We ran r2SCAN on FePtAgNi₅ (P4/mmm) and found that its heat of formation is 0.0 eV per atom.
We ran PET-OMat-S (machine-learned potential) on LiYAuAl (F-43m) and found that its heat of formation is -0.6 eV per atom.
We ran LDA on tetragonal YNbO4 (I41/a) (remark: doubtful: it includes the strain energy of another functional's geometry) and found that its heat of formation is -3.6 eV per atom.
We ran r2SCAN on ordered HgSe₀.₂₅Te₀.₇₅ (Amm2) and found that its heat of formation is -0.2 eV per atom.
We ran PET-OMat-S (machine-learned potential) on LaIrGeN (P4/nmm) and found that its heat of formation is -0.9 eV per atom.
When K3RbPd2H4 (Amm2) is calculated with r2SCAN, the heat of formation is -0.3 eV per atom.
When Sr2Zn2Sb2O (P63/mmc) is calculated with PBEsol, the heat of formation is -1.2 eV per atom.
When FeGaSn (F-43m) is calculated with r2SCAN-L (remark: not the ground state; doubtful), the heat of formation is 0.2 eV per atom.
When MgNbRuIr (F-43m) is calculated with LDA, the heat of formation is -0.4 eV per atom.
When strontium thioaluminate (I422) is calculated with MACE-MPA-0+D3(BJ) (machine-learned potential), the heat of formation is -1.6 eV per atom.
When V3Si5Ge (C2) is calculated with PBEsol, the heat of formation is -0.5 eV per atom.
We ran HSE06 on Fe₃GaAl₂ (P4/mmm) (remark: doubtful: it relaxed to a cell whose proportions differ from the given one's by over 8%) and found that its heat of formation is -0.1 eV per atom.
We ran MACE-MPA-0 (machine-learned potential) on In3GaP3Sb (R3m) and found that its heat of formation is -0.2 eV per atom.
We ran TPSS on ordered SrMo₀.₅W₀.₅O₃ (P-1) (remark: doubtful: it includes the strain energy of another functional's geometry) and found that its heat of formation is -2.4 eV per atom.
When ordered Ga₀.₇₅Al₀.₂₅As₀.₂₅P₀.₇₅ (Pm) is calculated with PBEsol, the heat of formation is -0.4 eV per atom.
When LaY3 (P-6m2) is calculated with SevenNet-l3i5 (machine-learned potential), the heat of formation is 0.0 eV per atom.
We ran SCAN on AgIrS2 (R-3m) (remark: doubtful: it includes the strain energy of another functional's geometry) and found that its heat of formation is -0.3 eV per atom.
When IrGe₂ (I4/mcm) is calculated with PBEsol, the heat of formation is -0.2 eV per atom.
When TiPdS2 (R-3m) is calculated with PET-OMat-S (machine-learned potential), the heat of formation is -0.9 eV per atom.
When Ba4AsBiO (I4mm) is calculated with r2SCAN, the heat of formation is -1.7 eV per atom.
We ran PBEsol on RbCuS (I4/mmm) (relaxed from I-4m2) and found that its heat of formation is -0.7 eV per atom.
We ran TM on MgLaCu2 (Fm-3m) and found that its heat of formation is -0.1 eV per atom.
When CsGaSbH (P3m1) is calculated with r2SCAN, the heat of formation is -0.4 eV per atom.
We ran TM on tantalum tetraboride (P6₃/mmc) and found that its heat of formation is -0.3 eV per atom.
When AgInSb (Fmmm) is calculated with SG4, the heat of formation is 0.0 eV per atom.
We ran MACE-MPA-0 (machine-learned potential) on Ta₂WZrC₄ (Cmmm) and found that its heat of formation is -0.6 eV per atom.
We ran r2SCAN on Hg2V2O7 (C2/m) and found that its heat of formation is -1.8 eV per atom.
When TiMoAl (P6₃/mmc) is calculated with HSE06, the heat of formation is -0.3 eV per atom.
We ran PET-MAD-S 1.6 (machine-learned potential) on ordered Cd₀.₂₅Zn₀.₇₅Se₀.₂₅Te₀.₇₅ (Amm2) and found that its heat of formation is -0.6 eV per atom.
We ran r2SCAN on Y₆Pt₃Al₂Ga (C2) and found that its heat of formation is -1.0 eV per atom.
We ran SG4 on BeZnS₂ (Pmn2₁) and found that its heat of formation is -0.9 eV per atom.
When Ta₂RuN (P-6m2) is calculated with r2SCAN+rVV10, the heat of formation is -0.6 eV per atom.